First-principles data

Task: estimate the r2SCAN result for Y2Ru5B4 (Fmmm).
Answer: average interband ε₂ between 800 and 2500 nm 45

Q: What does r2SCAN give for MgCu2Au8 (#12)?
A: The average interband ε₂ between 800 and 2500 nm is 31.